Calculated properties

Task: estimate the HSE06 hybrid DFT result for the point defect Zr(Ta) in TaNbMo2C2 (#156) (1 in 4).
Answer: density of states N(E) averaged over approximately EF ± 0.4 eV 0.290 states/eV per atom

Task: estimate the vdW-DF2 result for ScCu5Sn2 (#123).
Answer: density of states N(E) averaged over approximately EF ± 0.4 eV 0.332 states/eV per atom

Task: estimate the HSE06 hybrid DFT result for the point defect Os(Ru) in Ru2B3 (#194) (1 in 16).
Answer: density of states N(E) averaged over approximately EF ± 0.4 eV 0.148 states/eV per atom

Q: What does HISS give for the point defect Bi(Hf) (site 1 of 2) in Hf2ZrTaS8 (#10) (1 in 4)?
A: The density of states N(E) averaged over approximately EF ± 0.4 eV is 0.230 states/eV per atom.

Q: What does r2SCAN meta-GGA give for the point defect Au(Pd) (site 3 of 5) in Zr3Pd12In (#123) (1 in 24)?
A: The density of states N(E) averaged over approximately EF ± 0.4 eV is 0.116 states/eV per atom.

Q: What does optPBE-vdW give for La3PdGe3 (#44)?
A: The density of states N(E) averaged over approximately EF ± 0.4 eV is 0.771 states/eV per atom.

Q: What does r2SCAN meta-GGA give for the point defect Mn(Ge) in Fe13Ge3 (#221) (1 in 6)?
A: The density of states N(E) averaged over approximately EF ± 0.4 eV is 0.648 states/eV per atom, the spin polarization near EF is -31.80 %, the net spin magnetic moment per cell is 65.41 Bohr magnetons and the max. atomic spin moment ms is 2.737 Bohr magnetons.

Q: What does MGGAC give for the point defect Pd(Co) (site 4 of 7) in Co7NiCu4 (#156) (14.3% Pd)?
A: The density of states N(E) averaged over approximately EF ± 0.4 eV is 0.644 states/eV per atom, the spin polarization near EF is -52.52 %, the net spin magnetic moment per cell is 11.3 Bohr magnetons and the max. atomic spin moment ms is 1.947 Bohr magnetons.

Q: What does N12 give for the point defect Si(Al) (13-fold site) in φ-Mn3Al10 (1 in 20)?
A: The density of states N(E) averaged over approximately EF ± 0.4 eV is 0.550 states/eV per atom, the spin polarization near EF is 7.62 %, the net spin magnetic moment per cell is 5.557 Bohr magnetons and the max. atomic spin moment ms is 1.119 Bohr magnetons.

Task: estimate the OFR2 result for the point defect Sn(Zr) in Zr2Ti2VN5 (#166) (1 in 8) (remark: doubtful: the cells may differ in a second way, such as a distortion that only some of them made, so their differences needn't come from the stated change).
Answer: density of states N(E) averaged over approximately EF ± 0.4 eV 0.448 states/eV per atom

Q: What does r²SCAN+rVV10 give for Zr3Co2Zn (#123)?
A: The density of states N(E) averaged over approximately EF ± 0.4 eV is 0.890 states/eV per atom.

Task: estimate the r2SCAN meta-GGA result for a neutral Y interstitial in Y2PdAg (P4/mmm) (32-atom cell).
Answer: density of states N(E) averaged over approximately EF ± 0.4 eV 0.658 states/eV per atom

Task: estimate the DFT-LDA result for Ga4NP2Sb (Pmm2).
Answer: density of states N(E) averaged over approximately EF ± 0.4 eV 0.154 states/eV per atom

Q: What does DFT-LDA give for the point defect Ni(Cu) in Hf3Cu (#123) (1 in 8)?
A: The density of states N(E) averaged over approximately EF ± 0.4 eV is 0.902 states/eV per atom.

Q: What does r2SCAN meta-GGA give for the point defect Hf(Al) in B2 NiAl (3.12% Hf)?
A: The density of states N(E) averaged over approximately EF ± 0.4 eV is 0.427 states/eV per atom.

Q: What does TM give for the point defect Ba(Sr) in SrHg3 (#194) (16.7% Ba)?
A: The density of states N(E) averaged over approximately EF ± 0.4 eV is 0.559 states/eV per atom.

Q: What does r2SCAN meta-GGA give for the neutral point defect Ca(i) in CaPt6B2 (#162) (27-atom cell)?
A: The density of states N(E) averaged over approximately EF ± 0.4 eV is 0.284 states/eV per atom.

Q: What does BEEF-vdW give for IrGe2 (#12) (remark: doubtful)?
A: The density of states N(E) averaged over approximately EF ± 0.4 eV is 0.351 states/eV per atom.

Task: estimate the DFT (PBEsol) result for the neutral point defect Rh(Ag) in Ag2RhCl6 (#148) (36-atom cell).
Answer: density of states N(E) averaged over approximately EF ± 0.4 eV 0.631 states/eV per atom

Q: What does OFR2 give for the point defect Ti(Zr) in Zr2AuGe2 (#127) (1 in 12)?
A: The density of states N(E) averaged over approximately EF ± 0.4 eV is 0.442 states/eV per atom.

Task: estimate the DFT (PBEsol) result for the neutral point defect Ta(Co) in Ta4CoP (#97) (24-atom cell).
Answer: density of states N(E) averaged over approximately EF ± 0.4 eV 0.699 states/eV per atom

Task: estimate the OFR2 result for hexagonal Nb5Si3.
Answer: density of states N(E) averaged over approximately EF ± 0.4 eV 0.704 states/eV per atom

Q: What does SG4 give for Sr3Pd8Au (#12)?
A: The density of states N(E) averaged over approximately EF ± 0.4 eV is 0.674 states/eV per atom.

Task: estimate the v2-sregTM result for the point defect Zr(Ti) (next to 3 Se and 3 Te) in Ti2Pd3Te8Se2 (#156) (1 in 6).
Answer: density of states N(E) averaged over approximately EF ± 0.4 eV 0.570 states/eV per atom